BaLaTe2 (#160), europium-for-barium substitution, site fraction 1/7
functional: GGA-PBEsol
lattice parameter a: 4.520 Å
unit-cell edge length c: 24.52 Å
mean distance between the dopant and its 6 nearest neighbours: 3.324 Å
atomic volume change ΔΩ/Ω_0: -1.353 %